{"compound": "sodium hexafluorophosphate (NaPF6)", "space_group": "Fm-3m, No. 225", "method": "r²SCAN shifted to the HSE06 gap", "n(0)": 1.29, "electronic contribution to the dielectric constant": 1.67, "n(589 nm)": 1.30, "Abbe coefficient": 150, "direct absorption onset at α = 1 μm⁻¹ [eV]": 10.87, "calculated absorption threshold measured from the band-gap energy [eV]": 1.06}
{"compound": "arsenic(V) sulfide (As2S5)", "space_group": "Fdd2, No. 43", "method": "r²SCAN+rVV10", "average As Bader charge [e]": 0.85, "average S Bader charge [e]": -0.34}